Calculated properties

## cubic CoInSn in F-43m
DFT-r2SCAN results
average atomic basin volume of cobalt from Bader analysis: 15.4 Å3
average atomic basin volume of indium from Bader analysis: 19.9 Å3
average atomic basin volume of tin from Bader analysis: 22.9 Å3

## orthorhombic Zr$_{11}$Rh$_4$In$_9$ in Cmmm
DFT-r2SCAN results
average atomic basin volume of zirconium from Bader analysis: 16.7 Å3
average atomic basin volume of rhodium from Bader analysis: 22.8 Å3
average atomic basin volume of indium from Bader analysis: 24.9 Å3

## Sr2(NO3)(OH)3 in P-62m
DFT-r2SCAN results
average atomic basin volume of strontium from Bader analysis: 16.2 Å3
average atomic basin volume of nitrogen from Bader analysis: 5.9 Å3
average atomic basin volume of hydrogen from Bader analysis: 2.6 Å3
average atomic basin volume of oxygen from Bader analysis: 14.6 Å3

## monoclinic RbS$_2$AtO$_8$ in C2/m
DFT-r2SCAN results
average atomic basin volume of rubidium from Bader analysis: 26.1 Å3
average atomic basin volume of sulfur from Bader analysis: 3.8 Å3
average atomic basin volume of astatine from Bader analysis: 28.6 Å3
average atomic basin volume of oxygen from Bader analysis: 17.4 Å3

## NbCoB in Pnma
DFT-r2SCAN results
average atomic basin volume of niobium from Bader analysis: 12.0 Å3
average atomic basin volume of cobalt from Bader analysis: 10.8 Å3
average atomic basin volume of boron from Bader analysis: 9.7 Å3

## cubic V$_4$Co$_2$N in Fd-3m
DFT-r2SCAN results
average atomic basin volume of vanadium from Bader analysis: 10.1 Å3
average atomic basin volume of cobalt from Bader analysis: 14.0 Å3
average atomic basin volume of nitrogen from Bader analysis: 9.8 Å3

## monoclinic Tl$_2$MoBr$_4$Cl$_2$ in C2/m
r2SCAN+U+rVV10 results
average atomic basin volume of thallium from Bader analysis: 30.2 Å3
average atomic basin volume of molybdenum from Bader analysis: 13.1 Å3
average atomic basin volume of bromine from Bader analysis: 32.6 Å3
average atomic basin volume of chlorine from Bader analysis: 27.8 Å3

## orthorhombic Ti$_2$NiP$_5$ in Pnma
DFT-r2SCAN results
average atomic basin volume of titanium from Bader analysis: 9.3 Å3
average atomic basin volume of nickel from Bader analysis: 11.5 Å3
average atomic basin volume of phosphorus from Bader analysis: 16.9 Å3

## monoclinic Ca$_2$MgSbO$_6$ in P2$_1$/c
DFT-r2SCAN results
average atomic basin volume of calcium from Bader analysis: 11.6 Å3
average atomic basin volume of magnesium from Bader analysis: 4.6 Å3
average atomic basin volume of antimony from Bader analysis: 8.6 Å3
average atomic basin volume of oxygen from Bader analysis: 13.9 Å3

## Li2PbSiS4 in I-42m
DFT-r2SCAN results
average atomic basin volume of lithium from Bader analysis: 3.8 Å3
average atomic basin volume of lead from Bader analysis: 24.7 Å3
average atomic basin volume of silicon from Bader analysis: 5.5 Å3
average atomic basin volume of sulfur from Bader analysis: 31.3 Å3

## monoclinic C$_5$H$_7$Cl$_4$N$_2$Sb in P2$_1$/c
r2SCAN+rVV10 results
average atomic basin volume of antimony from Bader analysis: 21.5 Å3
average atomic basin volume of carbon from Bader analysis: 10.2 Å3
average atomic basin volume of nitrogen from Bader analysis: 15.2 Å3
average atomic basin volume of hydrogen from Bader analysis: 4.8 Å3
average atomic basin volume of chlorine from Bader analysis: 31.8 Å3

## CaY2GaO in P4/mmm
DFT-r2SCAN results
average atomic basin volume of calcium from Bader analysis: 13.8 Å3
average atomic basin volume of yttrium from Bader analysis: 18.2 Å3
average atomic basin volume of gallium from Bader analysis: 40.2 Å3
average atomic basin volume of oxygen from Bader analysis: 13.1 Å3

## trigonal CsTlNpF$_6$ in P312
r2SCAN+U results
average atomic basin volume of cesium from Bader analysis: 38.3 Å3
average atomic basin volume of thallium from Bader analysis: 32.2 Å3
average atomic basin volume of neptunium from Bader analysis: 17.0 Å3
average atomic basin volume of fluorine from Bader analysis: 19.0 Å3

## tetragonal PuIr$_4$B$_4$ in P4$_2$/n
DFT-r2SCAN results
average atomic basin volume of plutonium from Bader analysis: 19.3 Å3
average atomic basin volume of iridium from Bader analysis: 17.1 Å3
average atomic basin volume of boron from Bader analysis: 7.0 Å3

## monoclinic Ni$_4$Rh$_2$Pt$_3$ in C2/m
DFT-r2SCAN results
average atomic basin volume of nickel from Bader analysis: 10.4 Å3
average atomic basin volume of rhodium from Bader analysis: 13.7 Å3
average atomic basin volume of platinum from Bader analysis: 16.4 Å3

## monoclinic Ra$_2$HIO$_6$ in Cm
DFT-r2SCAN results
average atomic basin volume of radium from Bader analysis: 26.9 Å3
average atomic basin volume of hydrogen from Bader analysis: 2.5 Å3
average atomic basin volume of iodine from Bader analysis: 8.6 Å3
average atomic basin volume of oxygen from Bader analysis: 15.5 Å3

## orthorhombic LaRhSi$_2$ in Cmcm
DFT-r2SCAN results
average atomic basin volume of lanthanum from Bader analysis: 21.1 Å3
average atomic basin volume of rhodium from Bader analysis: 20.7 Å3
average atomic basin volume of silicon from Bader analysis: 17.7 Å3

## tetragonal SrPd$_2$As$_2$ in I4/mmm
DFT-r2SCAN results
average atomic basin volume of strontium from Bader analysis: 18.3 Å3
average atomic basin volume of palladium from Bader analysis: 20.2 Å3
average atomic basin volume of arsenic from Bader analysis: 20.8 Å3

## tetragonal La$_2$Mg$_2$Rh$_4$B in I4/mmm
DFT-r2SCAN results
average atomic basin volume of lanthanum from Bader analysis: 20.0 Å3
average atomic basin volume of magnesium from Bader analysis: 6.4 Å3
average atomic basin volume of rhodium from Bader analysis: 24.5 Å3
average atomic basin volume of boron from Bader analysis: 11.2 Å3

## tetragonal Ca$_2$IrPt$_3$Ge$_4$ in P-4m2
DFT-r2SCAN results
average atomic basin volume of calcium from Bader analysis: 13.2 Å3
average atomic basin volume of iridium from Bader analysis: 22.1 Å3
average atomic basin volume of platinum from Bader analysis: 24.0 Å3
average atomic basin volume of germanium from Bader analysis: 15.8 Å3

## monoclinic Ba$_8$Sn$_2$Ge in C2/m
DFT-r2SCAN results
average atomic basin volume of barium from Bader analysis: 39.5 Å3
average atomic basin volume of tin from Bader analysis: 63.6 Å3
average atomic basin volume of germanium from Bader analysis: 57.8 Å3

## monoclinic In$_2$Se$_5$ in C2/c
r2SCAN+rVV10 results
average atomic basin volume of indium from Bader analysis: 19.7 Å3
average atomic basin volume of selenium from Bader analysis: 30.9 Å3

## tetragonal LaPt$_2$Al$_9$ in I4$_1$/amd
DFT-r2SCAN results
average atomic basin volume of lanthanum from Bader analysis: 22.8 Å3
average atomic basin volume of platinum from Bader analysis: 34.4 Å3
average atomic basin volume of aluminum from Bader analysis: 12.6 Å3

## monoclinic Lu$_2$Te$_4$O$_{11}$ in C2/c
DFT-r2SCAN results
average atomic basin volume of lutetium from Bader analysis: 11.5 Å3
average atomic basin volume of tellurium from Bader analysis: 17.2 Å3
average atomic basin volume of oxygen from Bader analysis: 13.5 Å3

## monoclinic C$_{10}$H$_4$I$_2$ in P2$_1$/c
r2SCAN+rVV10 results
average atomic basin volume of carbon from Bader analysis: 12.9 Å3
average atomic basin volume of hydrogen from Bader analysis: 7.1 Å3
average atomic basin volume of iodine from Bader analysis: 42.0 Å3

## K3PbCd2F9 in P-3m1
DFT-r2SCAN results
average atomic basin volume of potassium from Bader analysis: 21.4 Å3
average atomic basin volume of lead from Bader analysis: 22.7 Å3
average atomic basin volume of cadmium from Bader analysis: 13.9 Å3
average atomic basin volume of fluorine from Bader analysis: 17.0 Å3

## tetragonal Sc$_4$RhPt$_3$ in P4/mmm
DFT-r2SCAN results
average atomic basin volume of scandium from Bader analysis: 10.1 Å3
average atomic basin volume of rhodium from Bader analysis: 23.1 Å3
average atomic basin volume of platinum from Bader analysis: 25.4 Å3

## monoclinic Sb$_2$XeF$_{12}$ in P2$_1$
r2SCAN+rVV10 results
average atomic basin volume of antimony from Bader analysis: 8.4 Å3
average atomic basin volume of xenon from Bader analysis: 30.2 Å3
average atomic basin volume of fluorine from Bader analysis: 15.8 Å3

## Ba2YPuS6 in P21/c
r2SCAN+rVV10 results
average atomic basin volume of barium from Bader analysis: 27.1 Å3
average atomic basin volume of yttrium from Bader analysis: 14.2 Å3
average atomic basin volume of plutonium from Bader analysis: 17.4 Å3
average atomic basin volume of sulfur from Bader analysis: 30.8 Å3

## orthorhombic neodymium tritelluride (NdTe$_3$) in Cmcm
r2SCAN+rVV10 results
average atomic basin volume of neodymium from Bader analysis: 20.4 Å3
average atomic basin volume of tellurium from Bader analysis: 35.0 Å3

## La2ZnIrO6 in R-3
DFT-r2SCAN results
average atomic basin volume of lanthanum from Bader analysis: 17.7 Å3
average atomic basin volume of zinc from Bader analysis: 8.1 Å3
average atomic basin volume of iridium from Bader analysis: 11.8 Å3
average atomic basin volume of oxygen from Bader analysis: 11.6 Å3

## C14H11NO in P-1
r2SCAN+rVV10 results
average atomic basin volume of carbon from Bader analysis: 10.4 Å3
average atomic basin volume of hydrogen from Bader analysis: 6.3 Å3
average atomic basin volume of oxygen from Bader analysis: 16.6 Å3
average atomic basin volume of nitrogen from Bader analysis: 13.7 Å3